Computed values

We ran PBEsol (partly with r²SCAN force constants) + T-matrix and Boltzmann transport on Sr on Mg's site in MgO (space group Fm-3m) (neutral) (remark: the same calculation in r2SCAN missed its lab check) and found that its defect concentration giving Δκ$_L$/κ$_L$,0 = −10% at room temperature is 2.1e+19 cm^-3 and its defect concentration giving Δκ$_L$/κ$_L$,0 = −50% at room temperature is 3.8e+20 cm^-3.
When tetragonal BaPd$_2$P$_2$ (space group P4/mmm) (r2SCAN structure) is calculated with LAK, the ⟨v$_F$⟩ is 9.07 ×10⁵ m/s.
We ran harmonic transition-state theory on rev-vdW-DF2 on the reaction SiH2CH3* → SiHCH3* + H* on Mo(110) (remark: this method missed its lab check on barriers) and found that its log10 of the forward rate constant in s⁻¹ at 200 °C is 13.0, its log10 of the forward rate constant in s⁻¹ at 300 °C is 13.1, its log10 of the forward rate constant in s⁻¹ at 400 °C is 13.1 and its log10 of the reverse reaction rate per site in s⁻¹ at unit coverages and 300 °C is 9.4.
When a N interstitial in cubic diamond (carbon) (in the lowest form on its migration path) is calculated with HSE06 (remark: the same calculation in r2SCAN missed its lab check), the lowest eigenvalue of the elastic dipole tensor in charge state 0 (positive for lattice expansion) is 11.8 eV, the second-largest principal component of the elastic dipole tensor for charge state 0 (positive if the defect expands the lattice) is 13.8 eV and the P$_1$ in the 0 charge state (elastic dipole principal values ordered P$_1$ ≥ P$_2$ ≥ P$_3$, positive for dilatation of the crystal) is 59.7 eV.
When N on O's site next to Si on Hf's site in monoclinic HfO2 (space group P21/c) (charge 0, spin 1/2, on the O site with 4 Hf at a mean 2.20 Å, about C1 symmetry, nucleus: Hf with 6 O at 2.03 to 2.23 Å and 1 N at 2.44 Å, 2.44 Å from the atom with the most spin) is calculated with r²SCAN on HSE06 geometries (remark: this charge is never the stable one; the isotropic part lacks core polarization), the isotropic component of the ¹⁷⁷Hf hyperfine tensor is -1.50 MHz and the axial part (A∥ − A$_{iso}$)/2 of the ¹⁷⁷Hf hyperfine tensor is 2.69 MHz.
When the band of the antisymmetric Si-H stretch of SiH3 bonded to Ge (4 modes per cell) at the reacting site after the step Si2H6(g) → SiH3* + SiH3* (at the two atoms of one dimer (bare Ge and bare Ge)) on Si(001)-2×1 with adsorbed H on all spectator sites (2.4 nm² cell) is calculated with rev-vdW-DF2 (remark: the product may have lower forms), the average length of the stretching bonds is 1.496 angstrom.
We ran HSE06 on the Co adatom defect in free-standing monolayer MoSe$_2$ (2H phase) (remark: such sites, shapes and spins missed their lab check) and found that its total spin magnetization for charge state +1 is 2 μ_B, its shortest Co–Se bond length, charge state +1 is 2.38 angstrom, its h_Co above the outer atomic plane (q = +1) is 1.33 angstrom, its Bader partial charge on the Co atom, cell charge +1 is 0.59 e, its shortest Co–Se bond length, charge state 0 is 2.39 angstrom and its h_Co above the outer atomic plane (q = 0) is 1.39 angstrom.
When cubic NiAl (nickel monoaluminide) (space group Pm$\bar{3}$m) (in shear on (123) along [-1-11], other stresses relaxed) is calculated with r2SCAN, the strain along the plane normal under 1.4% shear is 0.3 %, the strain along the plane normal under 3.5% shear is 0.7 %, the strain along the plane normal under 7% shear is 1.5 %, the strain along the plane normal under 10.5% shear is 2.3 %, the strain along the plane normal under 14% shear is 3.1 % and the strain along the plane normal under 17.5% shear is 3.9 %.
We ran HSE06 on r²SCAN geometries on a Zn atom (bonded to 4 O at 1.89 to 2.31 Å) in amorphous InGaZnO4 of low density (5.24 g/cm³) (defect-free, quenched sample 8) (remark: such values missed their lab check; a learned potential made the glass; the sign means little, as η is near 1) and found that its ⁶⁷Zn quadrupole coupling C_Q (eQV_zz/h) is 35.9 MHz.
When the etch step SF4(g) → F (on 1 Al) + SF3 (near the surface, with no covalent bond to it), where the SF3 is held as a cation (SF4 breaking its S-F bond) on clean alpha-Al$_2$O$_3$ (0001) (1.37 nm² cell) is calculated with RPBE//r²SCAN+rVV10 (remark: not checked against measurements), the activation energy barrier with the start of the path taken as zero is 0.06 eV, the E(TS) − E(separated reactants) is -0.77 eV and the reverse barrier height is 0.16 eV.
We ran HSE06 (relaxed in HSE06) on an O vacancy in amorphous Ga2O3 (remark: a learned potential made the glass; not checked against measurements) and found that its σ$_{sites}$ of the minimum single-hop vacancy hopping barrier, q = +2 is 0.31 eV.
When the hcp Ru (10$\bar{1}$2)[1$\bar{2}$10] symmetrical tilt grain boundary containing Mn (substituting for Ru, 1.46 solute atoms per nm²) is calculated with LDA + Landauer transport (remark: the same calculation in r2SCAN missed its lab check on pure metals' clean boundaries; what a magnetic solute adds depends strongly on the functional; the functionals differ on the solute's moment; may not be converged; its magnetic state is unsure), the solute-induced increase in specific grain boundary resistance is -0.010 fΩ m², the area-specific resistance is 0.529 fΩ m², the R̄ is 47.9 % and the area-normalized Landauer conductance is 0.9067 ×10¹⁵ S/m².